DFT results

Q: What does r2SCAN meta-GGA give for a Co_{Ga} center in wurtzite GaN in No. 186 (substituted fraction x = 1/18)?
A: The lattice constant a is 3.183 Å, the unit cell dimension c is 5.182 Å, the doped-site bond distance d_avg, averaged over the 4 nearest neighbours is 1.948 Å and the volume change per atom is -0.042 %.

Task: estimate the HISS+SOC result for ordered Si₀.₅Ge₀.₂₅Sn₀.₂₅ (100) in No. 10 (film thickness: 6.7 Å, termination: H).
Answer: calculated band gap Eg 1.18 eV